Within r2SCAN+D3(BJ), $\mathrm{P_{Te}}$ (site 4 of 4) in Mo1 Te4 W1 (P2$_1$/m) (dopant: P, 6.25%) is found to have a density of states within about 0.4 eV of the Fermi level of 0.281 states/eV per atom.

Within rev-vdW-DF2, the (100) surface of Sc3In2N5 (C2/m) (14.0 Å film) is found to have an ionization energy of 4.1 eV.

A (11$\bar{2}$0)-oriented surface of Al1 Cu2 O4 Sc1 (P$\bar{3}$m1) (6.0 Å thin film) was studied in SevenNet-0 (machine-learned potential), where its surface energy equals 0.8 J/m2.

Within DFT (PBEsol), Mn2ZnAl (P4/mmm) is found to have a net moment of 1.2 μB/atom.

Within DFT (PBE), a (1 1 0)-oriented surface of L21 TiFe$_2$Sn (4.2 Å thin film) (remark: doubtful: it includes the strain energy of another functional's geometry) is found to have a surface energy of 1.8 J/m2.

Neutral $\mathrm{Pd_{S}}$ in Pd1 S2 (Pbca) (24-site supercell) was studied in DFT (LDA) (remark: doubtful: the average over energy may be far from the value at the Fermi level itself, and can even change the other way), where its density of states within about 0.4 eV of the Fermi level equals 0.274 states/eV per atom.

N8 Si3 Zr3 (R3) was studied in DFT (r2SCAN), where its calculated widest gap near the Fermi level equals 2.902 eV and its calculated gap between filled and empty levels equals 2.902 eV.

Within rev-vdW-DF2, a sheet of SnGeBi4Te8 (C2/m) (2 layers) is found to have a cleavage energy of 0.3 J/m2.

Within PET-OMAD-S+D3(BJ) (machine-learned potential), In5Ga3Te2Se2S4 (P3m1) is found to have a bulk modulus of 37 GPa.

The (100) surface of SnGeO4 (P-421m) (6.9 Å film) was studied in PBE0@PBE, where its calculated band gap equals 4.1 eV.

Within DFT (PBEsol), a (1 0 0)-oriented surface of Ag1 Co1 Sn2 (Pmn2$_1$) (5.8 Å thin film) is found to have a surface energy of 1.0 J/m2.

Within MACE-MPA-0 (machine-learned potential), neutral $\mathrm{v_{P}}$ in Al3 Ga1 P4 (P$\bar{4}$3m) (relative to the pure elements, supercell of 32 atoms) is found to have a defect formation energy of 3.2 eV.

Ga1 In1 S3 (R3c) was studied in DFT (PBE), where its lattice constant a equals 6.444 Å, its lattice constant c equals 17.30 Å, its density equals 4.496 g/cm³, its mean distance to the nearest neighbour equals 2.455 Å and its mean distance from Ga to its 6 nearest neighbours equals 2.527 Å.

Within DFT (PBE), a (1 0 0)-oriented surface of Mg1 O3 Zn2 (C2) (4.8 Å thin film) is found to have an electron affinity of 3.4 eV.

Within DFT (r2SCAN), a (11$\bar{2}$0)-oriented surface of Hg2 Mg1 S1 Te2 (P3m1) (6.7 Å thin film) is found to have an ionization energy of 5.6 eV.

Neutral $\mathrm{v_{Se}}$ (site 1 of 3) in Mo1 Se3 Te1 W1 (P3m1) (24-site supercell) was studied in vdW-DF2, where its calculated gap between filled and empty levels equals 0.000 eV.

Li2BaSrF6 (P4/mmm) was studied in DFT (PBEsol), where its lattice constant a equals 3.895 Å and its lattice constant c equals 7.787 Å.

O2 Zr1 (Pca2$_1$) was studied in RPBE (remark: doubtful: it includes the strain energy of another functional's geometry), where its energy of formation equals -3.2 eV/atom. Experimentally, O2 Zr1 (phase not stated) has a formation enthalpy of -1090 kJ/mol (298 K).

Neutral $\mathrm{v_{O}}$ (next to 2 Cu) in Ba2 Cu1 O3 (Immm) (relative to the pure elements, supercell of 30 atoms) was studied in MACE-MPA-0 (machine-learned potential), where its defect formation energy equals 1.9 eV.

Co1 Fe1 (Cmme) was studied in DFT (LDA), where its density of states within about 0.2 eV of the Fermi level equals 1.293 states/eV per atom, its mean Fermi velocity equals 2.485 10⁵ m/s, its spin polarisation near the Fermi level equals -49.46 % and its largest spin moment on one atom equals 2.353 μB. In experiments on Co1 Fe1 (Pm-3m), the ordered moment is 2.9 μB (for Fe).

Within DFT (LDA), a (0 0 1)-oriented surface of Ge1 O4 Ti1 (I4$_1$/a) (7.7 Å thin film) is found to have a calculated band gap of 2.9 eV.

Within MS2, O8 Si3 Ti1 (P3m1) (remark: doubtful: it includes the strain energy of another functional's geometry) is found to have an energy of formation of -2.7 eV/atom.

A (010)-oriented slab of Ba1 S2 Sn1 (about 12 Å thick, with strontium in place of the outermost barium) was studied in r2SCAN+rVV10, where its ionization energy equals 4.2 eV.

$\mathrm{Mo_{Ti}}$ in N4 Ti1 Zr3 (Pm$\bar{3}$m) (sublattice concentration 1/4) was studied in DFT (PBE) (remark: doubtful), where its substitution energy equals 2.8 eV.